crystal & case & method & remark & net Ru growth per cycle (400 °C) [atoms/nm²] \\
\hline
thermal ALD of ruthenium on Ru(0001) with [RuCl2(CO)3]2 as the precursor and N2O as the co-reactant & doses: 10 Pa for 2 s then 100 Pa for 10 s, with 5 s purges & a mean-field microkinetic model on RPBE//rev-vdW-DF2 (worse than guessing on published processes) & this model missed its lab check; the model has no sink for the precursor's carbon, so any that stays limits growth; unlimited, CVD-like growth from an endless supply of gas & 0.65 \\